According to r²SCAN, Li3Mn2NpSe6 in C2/m, #12 has a formation enthalpy of -1.27 eV/atom.

At the r²SCAN level, Ba2TiTaS6 in R-3m, #166 shows an energy spacing of the two uppermost valence bands of 0.75 eV.

According to r²SCAN shifted to the HSE06 gap + spin-orbit coupling, Li8PoO6 in R-3, #148 has a photon energy at which the direct absorption coefficient reaches 1 μm⁻¹ of 3.73 eV, a computed absorption onset relative to the band gap of 0.15 eV, a photon energy at which the direct absorption coefficient reaches 10 μm⁻¹ of 3.73 eV, a direct absorption coefficient at 589 nm of 0.00 per μm and a maximum theoretical PV efficiency for a 0.5-micrometer-thick absorber (direct absorption only) of 0.5 %.

According to r²SCAN shifted to the HSE06 gap, Bi2ZnTiO6 in P4mm, #99 has a no(589 nm) of 2.52 and a nc(589 nm) of 2.36.

At the r²SCAN level, HfIrPtZn in I-4m2, #119 shows a ⟨q_Bader⟩(Hf) of 1.87 e, a ⟨q_Bader⟩(Ir) of -1.14 e, a ⟨q_Bader⟩(Pt) of -1.12 e and a ⟨q_Bader⟩(Zn) of 0.40 e.

At the r²SCAN level, NaBaP3O9·3H2O in P-1, #2 shows an O 2p orbital occupancy per atom of 5.0 and an occupied O 2p band centre relative to the VBM of -2.52 eV.

According to r²SCAN+rVV10, C26H38Cl2N2O4Ru2 in P-1, #2 has a volume per atom of 9.1 Å³ per atom.

At the r²SCAN level, Sr3Ca12Al in P4/mmm, #123 shows an optical dielectric constant (real part, 633 nm) of -9.5 and an imaginary part of the relative permittivity at 633 nm of 5.6.

According to r²SCAN+rVV10, CuAuAl2Te4 in Pmn2_1, #31 has a shortest Cu–Te distance of 2.55 Å, a shortest Al–Te distance of 2.61 Å and a shortest Au–Te distance of 2.68 Å.

According to r²SCAN, Mg2RuGa3 in P63/mmc has a DOS at EF of 0.49 per eV per atom.

At the r²SCAN level, Sr3Al2Ge2 in C2/m, #12 shows a DOS at EF of 0.36 per eV per atom.

At the r²SCAN level, TiTa2Mn3 in P4/mmm shows a titanium 3d density of states at the Fermi energy per eV per titanium atom of 0.19, a tantalum 5d density of states at the Fermi energy per eV per tantalum atom of 0.14 and a manganese 3d density of states at the Fermi energy per eV per manganese atom of 0.59.

According to r²SCAN, Sr3Au4Sn2 in C2/m, #12 has a formation enthalpy of -0.76 eV/atom.

At the r²SCAN shifted to the HSE06 gap level, BaLaCdTaO6 in Cm, #8 shows a n (E ∥ b, λ = 589 nm) of 2.08, a refractive index n for 589 nm light polarised nearly normal to the b–c plane of 2.10 and a principal index of refraction at λ = 589 nm with vibration direction 7° from c of 2.11.

According to r²SCAN+U+rVV10, CsMnRuCl6 in P312, #149 has an average electron effective mass of 10.00 mₑ.

According to r²SCAN shifted to the HSE06 gap, Na(H3PO4)(H2PO4) in P21/c has a refractive index n (λ → ∞) of 1.48, an ε∞ of 2.20, an index of refraction at 589 nm of 1.49, a double refraction at long wavelengths of 0.051, a birefringence at 589 nm of 0.052 and an Abbe coefficient of 88.

Experiment gives LaPO4 (P21/c) a band gap of 8.7 eV. According to r²SCAN, LaPO4 in P21/c has a computed energy gap of 5.37 eV.

According to r²SCAN, CaRh2Al10 in Cmcm, #63 has a formation enthalpy of -0.57 eV/atom.

According to r²SCAN, 6H-perovskite Ba3CaRu2O9 has a hole effective mass mh* in the (001) plane of 5.1 mₑ and an effective mass of holes in the c direction of 3.2 mₑ.

According to r²SCAN, Y5Sn3Se in P6_3/mcm, #193 has a maximum ρλ over the transport axes of 57.9 ×10⁻¹⁶ Ω m² and a transport spin polarization Pt of 13 %.

At the r²SCAN+rVV10 level, EuHAt in P4/nmm, #129 shows a me* (∥ ab) of 0.60 mₑ and an electron effective mass me* along the c direction of 0.34 mₑ.

According to r²SCAN, Ti2Co2CuAl5 in P4/mbm, #127 has an abs(CQ) for Co of 31.2 MHz, a position of the highest-frequency peak in the cobalt NQR spectrum of 6.46 MHz, an EFG Vzz (Cu) of -0.52 ×10²¹ V/m², a copper electric field gradient (EFG) asymmetry parameter of 0.00, an abs(CQ) for Cu of 2.75 MHz and a position of the highest-frequency peak in the copper NQR spectrum of 1.37 MHz.

According to r²SCAN+U, cubic SrNiO3 has a free-carrier plasma frequency of 3.52 eV, a Fermi velocity vF (rms) of 3.31 ×10⁵ m/s, a bulk resistivity × electron mean free path of 14.8 ×10⁻¹⁶ Ω m² and a transport spin polarization Pt of 100 %.

According to r²SCAN+rVV10, C6H5O7PSSn2 in P-1, #2 has a second-order elastic constant C45 of 8.0 GPa, a second-order elastic constant C46 of -1.2 GPa and a second-order elastic constant C56 of -0.5 GPa.